Within r²SCAN, hexagonal AlC2CrTi4 (P-6m2, hexagonal) is found to have a lowest ω_opt(Γ) (< 0 if imaginary) of 85.36 cm⁻¹.
hexagonal Pd2PtSn3Y3 (P-62m, hexagonal) was studied in r²SCAN, where its V/N equals 21.7 Å³/atom.
Within r²SCAN, Ge substituting for Ga (site 3 of 5) in Rh3Ga5 (P-1) (1 in 20) is found to have an average DOS within approximately ±0.4 eV of the Fermi level of 0.290 states/eV per atom.
Within r²SCAN, a neutral Zn vacancy (next to 1 S and 3 Se) in Zn5SSe2Te2 (Cm) (30-atom cell) is found to have a theoretical largest gap near EF of 1.793 eV and a theoretical gap between the highest occupied and lowest unoccupied levels of 0.000 eV.